DFT results

Compound, Case, Theory, Force on fluorine directed back towards the surface at 8.27 fs [eV/Å], Force on fluorine directed back towards the surface at 16.97 fs [eV/Å], Force on fluorine directed back towards the surface at 28.74 fs [eV/Å], Force on fluorine directed back towards the surface at 41.97 fs [eV/Å], Force on fluorine directed back towards the surface at 58.73 fs [eV/Å]
fluorinated bixbyite In2O3(111) with 3.4 bridging F per nm², "recoil ejection of F from the surface, 50° off-normal (outward) kick at a random open azimuth to the topmost F with 2 F-In bonds to the surface, 9.617 eV, one trajectory, 1.78 nm² cell, 0 K", r2SCAN molecular dynamics, 1.41, 2.26, 1.56, 0.69, 0.31